DFT results

CaVIrGe2 in I-4m2 by SevenNet-l3i5 (machine-learned potential) → elastic modulus C44 34.44 GPa, Hill-averaged Poisson ratio 0.335, longitudinal sound velocity vl (polycrystalline) 4.135 km s⁻¹, vt (polycrystal) 2.058 km s⁻¹, ΘD (elastic) 259.9 K
CuF3 in C2/m, +3% shear strain between [010] and [001] by MACE-MPA-0+D3(BJ) (machine-learned potential) → E_strain 0.352 meV/atom, shear stress σs 0.282 GPa